Calculated properties

## hcp metallic silver [P6_3/mmc, hexagonal], P = 3 GPa
GGA-PBEsol results
resistivity–mean free path product in the basal plane: 7.787 10⁻¹⁶ Ω m²
ρλ product along [001]: 8.625 10⁻¹⁶ Ω m²

## wolfram, -1% (111) biaxial strain
GGA-PBEsol results
resistivity–mean free path product in the basal plane: 7.594 10⁻¹⁶ Ω m²
ρλ product along [001]: 7.638 10⁻¹⁶ Ω m²
E_strained − E_unstrained: 5.490 meV atom⁻¹
direction-averaged in-plane stress σip (positive for tension): -5.577 GPa